{"formula": "Cr₂Nb₂Si₂N₇", "sg": "P-3m1", "xc": "DFT-r2SCAN", "ρ [g/cm3]": 5.57, "energy above the convex hull of competing phases [meV atom⁻¹]": 67, "atomisation energy per atom [eV per atom]": 5.91, "density of states at the Fermi energy [per eV per atom]": 0.30}
{"formula": "AsF", "sg": "P2₁/m", "xc": "r2SCAN+rVV10", "ρ [g/cm3]": 4.39, "energy above the convex hull of competing phases [meV atom⁻¹]": 256, "atomisation energy per atom [eV per atom]": 3.25, "density of states at the Fermi energy [per eV per atom]": 0.09}
{"formula": "K₃RuO₅", "sg": "P6₃mc", "xc": "DFT-r2SCAN", "ρ [g/cm3]": 2.97, "atomisation energy per atom [eV per atom]": 3.89}
{"formula": "MnPdF₆", "sg": "P312", "xc": "r2SCAN+U", "ρ [g/cm3]": 4.64}
{"formula": "Ba₃Ca₃InBi₂", "sg": "P-62m", "xc": "DFT-r2SCAN", "ρ [g/cm3]": 5.03, "energy above the convex hull of competing phases [meV atom⁻¹]": -10, "atomisation energy per atom [eV per atom]": 3.01, "density of states at the Fermi energy [per eV per atom]": 0.63}
{"formula": "Tl₃BiBr₆", "sg": "P2₁/c", "xc": "DFT-PBE", "ρ [g/cm3]": 5.51, "energy above the convex hull of competing phases [meV atom⁻¹]": -13, "atomisation energy per atom [eV per atom]": 2.53}
{"formula": "Lu₃GaO₆", "sg": "Cmc2₁", "xc": "DFT (LDA)", "ρ [g/cm3]": 9.58}
{"formula": "Na8Fe3S8", "sg": "C2", "xc": "DFT-r2SCAN", "ρ [g/cm3]": 2.48, "atomisation energy per atom [eV per atom]": 3.52}
{"formula": "NiOsTaTe₂", "sg": "P2₁", "xc": "r2SCAN+rVV10", "ρ [g/cm3]": 11.07, "atomisation energy per atom [eV per atom]": 5.65, "density of states at the Fermi energy [per eV per atom]": 0.547}
{"formula": "RaSc₂Se₄", "sg": "Pnma", "xc": "r2SCAN+rVV10", "ρ [g/cm3]": 5.69, "energy above the convex hull of competing phases [meV atom⁻¹]": -41, "atomisation energy per atom [eV per atom]": 5.08}
{"formula": "Ba₄Mn₃MoO₁₂", "sg": "R3m", "xc": "r2SCAN+U", "ρ [g/cm3]": 6.06, "energy above the convex hull of competing phases [meV atom⁻¹]": 1}
{"formula": "Tl₃MnCl₅", "sg": "P6₃/mcm", "xc": "r2SCAN+U", "ρ [g/cm3]": 5.70, "energy above the convex hull of competing phases [meV atom⁻¹]": 43}
{"formula": "ZrIr₂Cu", "sg": "Pmmn", "xc": "DFT-r2SCAN", "ρ [g/cm3]": 14.62, "atomisation energy per atom [eV per atom]": 6.44, "density of states at the Fermi energy [per eV per atom]": 0.745}
{"formula": "Zr₃Co₄Sn", "sg": "I4₁/amd", "xc": "DFT-r2SCAN", "ρ [g/cm3]": 8.11, "energy above the convex hull of competing phases [meV atom⁻¹]": 28, "atomisation energy per atom [eV per atom]": 5.24, "density of states at the Fermi energy [per eV per atom]": 0.25}
{"formula": "Ca₅CdSn₃", "sg": "Cmcm", "xc": "DFT-r2SCAN", "ρ [g/cm3]": 4.13, "energy above the convex hull of competing phases [meV atom⁻¹]": 173, "atomisation energy per atom [eV per atom]": 2.90, "density of states at the Fermi energy [per eV per atom]": 0.62}
{"formula": "In₅P₃Te₃", "sg": "Pmm2", "xc": "r2SCAN+rVV10", "ρ [g/cm3]": 5.31, "energy above the convex hull of competing phases [meV atom⁻¹]": 16, "atomisation energy per atom [eV per atom]": 3.22, "density of states at the Fermi energy [per eV per atom]": 0.00}
{"formula": "Cs₃HgMn₂Br₉", "sg": "R3m", "xc": "r2SCAN+U+rVV10", "ρ [g/cm3]": 4.82, "energy above the convex hull of competing phases [meV atom⁻¹]": 11}
{"formula": "cubic Li₃Bi", "experiment": "density = 4.98 g/cm³ (cubic)", "xc": "DFT-r2SCAN", "ρ [g/cm3]": 5.07, "energy above the convex hull of competing phases [meV atom⁻¹]": 7, "atomisation energy per atom [eV per atom]": 2.38}
{"formula": "ordered Hf₀.₅Zr₀.₅O₂", "sg": "P-4m2", "xc": "DFT-r2SCAN", "ρ [g/cm3]": 8.25, "energy above the convex hull of competing phases [meV atom⁻¹]": 37, "atomisation energy per atom [eV per atom]": 7.64}
{"formula": "ThCoSn", "sg": "P-62m", "xc": "DFT-r2SCAN", "ρ [g/cm3]": 10.80, "energy above the convex hull of competing phases [meV atom⁻¹]": -3, "atomisation energy per atom [eV per atom]": 5.08, "density of states at the Fermi energy [per eV per atom]": 0.27}
{"formula": "SrCoN", "sg": "Pbcm", "xc": "DFT-r2SCAN", "ρ [g/cm3]": 4.96, "energy above the convex hull of competing phases [meV atom⁻¹]": -25, "atomisation energy per atom [eV per atom]": 4.37}
{"formula": "Ba₂SrTi₃O₉", "sg": "Cmc2₁", "xc": "DFT-r2SCAN", "ρ [g/cm3]": 5.53, "energy above the convex hull of competing phases [meV atom⁻¹]": 26, "atomisation energy per atom [eV per atom]": 6.43}
{"formula": "K₂PbO₃", "sg": "P6₃/mcm", "xc": "DFT-r2SCAN", "ρ [g/cm3]": 5.70, "energy above the convex hull of competing phases [meV atom⁻¹]": -60, "atomisation energy per atom [eV per atom]": 3.58}
{"formula": "LiBiO₂", "sg": "Ibam", "xc": "DFT-r2SCAN", "ρ [g/cm3]": 7.01, "energy above the convex hull of competing phases [meV atom⁻¹]": 12, "atomisation energy per atom [eV per atom]": 3.98}